{"formula": "monoclinic aluminum orthoniobate", "case": "(001) surface, 6.2 Å slab", "xc": "DFT (PBEsol)", "ionization potential (IP) [eV]": 6.89}
{"formula": "K2PbSSe", "sg": "P21/m", "case": "(010) surface, 8.6 Å slab", "xc": "MVS", "ionization potential (IP) [eV]": 3.87}
{"formula": "Sn6S2SeTe3", "sg": "C2/m", "case": "(010) surface, 12.9 Å film", "xc": "LAK", "ionization potential (IP) [eV]": 4.44}
{"formula": "Pb3S4Sn", "sg": "P21/m", "case": "(010) surface, 10.3 Å slab", "xc": "hybrid DFT (HSE06)", "ionization potential (IP) [eV]": 4.84}
{"formula": "Pb3Se5Sn2", "sg": "R-3m", "case": "(11-20) surface, 8.5 Å slab", "xc": "HSE12", "ionization potential (IP) [eV]": 4.84}
{"formula": "MoSSe", "sg": "Pmma", "case": "isolated sheet, 2-layer-thick film", "xc": "HSE06+D3", "ionization potential (IP) [eV]": 5.77}
{"formula": "Ca2CrNbO6", "sg": "P21/c", "case": "(010) surface, 11.0 Å film", "xc": "DFT (PBEsol)", "remark": "not the ground state", "ionization potential (IP) [eV]": 4.09}
{"formula": "RhSbS3", "sg": "P21/m", "case": "sheet, 3 layers", "xc": "HSE06+D3(BJ)", "ionization potential (IP) [eV]": 5.31}
{"formula": "KYbS2", "case": "(11-20) film, about 8 Å thick, with Cs for the outermost K", "xc": "DFT (r2SCAN)", "remark": "4f levels left out", "ionization potential (IP) [eV]": 4.35}
{"formula": "As4B5Sb", "sg": "R3m", "case": "(11-20) surface, 6.9 Å slab", "xc": "DFT (PBEsol)", "ionization potential (IP) [eV]": 5.12}
{"formula": "Hf3S8Sn", "sg": "P2/m", "case": "isolated sheet, 2-layer-thick film", "xc": "HISS", "ionization potential (IP) [eV]": 7.58}
{"formula": "Ba2Bi2O2Te3", "sg": "C2/m", "case": "(010) surface, 8.7 Å slab", "xc": "PBEsol+D3(BJ)", "ionization potential (IP) [eV]": 4.26}